HSE06 on r2SCAN geometries predicts that slip by 1/6[11-2] on (111) in ZnTe (F-43m) (in the glide set) (remark: not checked against measurements) has an unstable stacking energy, atoms relaxed only perpendicular to the fault plane of 612 mJ/m² and a GSFE at full slip (normal relaxation only) of 20.1 mJ/m².

r2SCAN+rVV10 predicts that the reaction SiHCl3(g) → SiHCl2* + Cl* (dissociative adsorption) at the two atoms of one dimer (bare Si and bare Si) on otherwise Br-covered Si(001)-2×1 (2.36 nm² cell) has a d(Si–Si) at the TS (bond formed) of 2.93 Å, a d(Cl–Si) at the TS (bond formed) of 2.25 Å, a d(Si–Cl) at the TS (bond cleaved) of 2.26 Å and a lower-bound estimate of the transition structure's imaginary frequency of 82 cm⁻¹.